Within r2SCAN+rVV10, a Zn(10-10) contact to single-layer HfSe2 is found to have a vacuum-level shift ΔE_vac upon sheet adsorption of 0.576 eV.

a tetragonal SnO(001)/rhombohedral Ba2BiSbO6(01-12) junction was studied in r2SCAN+rVV10, where its closest atomic contact across the interface equals 3.32 Å.

a tetragonal Cu2CdSnS4(001)/monoclinic Ba2ZnO3(001) junction was studied in r2SCAN+rVV10, where its work of separation W_sep equals 0.629 J/m², its closest atomic contact across the interface equals 1.86 Å and its interfacial dipole shift equals 1.09 eV.

Within r2SCAN+rVV10 with HSE06 band edges, the lithiophosphate-structured Li3PO4(110)–Ag(111) interface is found to have an electron Schottky barrier of 4.82 eV.

Within r²SCAN, tetragonal intermetallic Li2CaZn4 (I4/mmm, No. 139) is found to have a magnetization M of 0.00 Bohr magnetons per atom.

Within r2SCAN+rVV10, a TiN(100) contact to single-layer MoSi2N4 is found to have a rigid work of separation of 0.519 J/m², an interfacial spacing of 3.08 Å, a contact work function of 2.81 eV and a vacuum-level shift ΔE_vac upon sheet adsorption of 0.628 eV.

Fm-3m Al(110) on R-3m RbTbS2(10-14), fit 2 was studied in r2SCAN+rVV10 with HSE06 band edges (remark: this method failed a lab check: a barrier's change between two metals on one substrate; 4f levels left out), where its electron Schottky barrier equals 0.687 eV and its hole Schottky barrier equals 2.44 eV.

a rhombohedral PtCoO2(0001)/cubic NaF(100) junction was studied in r2SCAN+rVV10 (remark: this method failed a lab check: work of separation), where its work of separation W_sep equals 0.680 J/m².